Simulation summary

Q: What does r²SCAN give for tetragonal Hf2CoZn (P4/mmm)?
A: The mean Hf Bader volume is 15.3 Å3, the mean Co Bader volume is 18.1 Å3 and the mean Zn Bader volume is 18.7 Å3.

Task: estimate the r2SCAN shifted to the HSE06 gap result for monoclinic AuScS2 (C2/m).
Answer: calculated absorption threshold measured from the band-gap energy 0.51 eV, threshold energy for direct absorption of 10 per micrometer 2.53 eV, direct-transition absorption coefficient α(589 nm) 0.022 per μm and ideal PCE at 0.5 μm absorber thickness (direct transitions only) 12.5 %